First-principles data

DyMnAl (space group Imma); DFT (r2SCAN); DOS at EF 0.789 per eV per atom